orthorhombic Pb2 Ra1 Sr3 in #26 was studied in r2SCAN, where its average Bader volume of Ra equals 39.4 Å³, its average Bader volume of Sr equals 25.3 Å³ and its average Bader volume of Pb equals 68.3 Å³.